Calculated properties

Within LC-ωPBE-D3(BJ)/SMD//B3LYP-D4, the aqueous cleavage of the Si-O bond of Si(OSiH3)2(OH)-OSiH3 (a cluster model of SiO2) by H3PO4 with H3O⁺ (3 further explicit waters, etchant at 1 mol/L, its parts already together, associative path) (remark: this method missed its lab check; in ωB97M-V/SMD it lies below a neighboring minimum, so is no barrier from that side) is found to have a ΔG(TS3, Si–O cleavage) vs. separated reactants at 25 °C of 67.0 kJ mol⁻¹.
A Zn atom (bonded to 4 O; 3.50 Å from the defect) at interstitial H (charge -1; as a hydroxyl; nearest metals Ga at 2.3 Å, Zn at 2.4 Å, In at 3.0 Å, Ga at 3.1 Å and In at 3.1 Å) in amorphous In-Ga-Zn oxide (In:Ga:Zn = 1:1:2) was studied in r2SCAN meta-GGA (remark: not checked against measurements; a learned potential made the glass; it may ionize in a larger cell; metals trap two of the electrons, and in HSE06 such forms are almost never as stable as charge +1; without the cell's charged background, about 0.2 eV higher per unit of positive charge; with the core hole its sign may differ), where its Zn 1s XPS binding energy shift (initial-state approximation) referenced to the mean of all Zn sites in the defect-free film equals 0.40 eV and its ΔEB(Zn 1s, initial state) with respect to the same site in the defect-free cell equals -0.08 eV.